## ferroelectric Pca2_1 Hf0.5Zr0.5O2(001) film sandwiched between Ta-terminated TaN(111) electrodes under short-circuit conditions, 8 cation layers thick, ordered alloy, rock-salt TaN strained to match the film, abrupt interfaces, single domain, polarization referenced to cubic fluorite, 1/2 extra H per outermost cation at the top interface, polarization pointing toward that interface
PBEsol on r²SCAN+rVV10 geometries results
remark: not checked against measurements; an electrode reconstructed; an electrode reconstructed in the reference capacitor; includes any change in the interface's reconstruction
interface hydrogenation energy with respect to the stoichiometric interface and H2 at 0 K, with no corrections applied: -1.08 eV per H added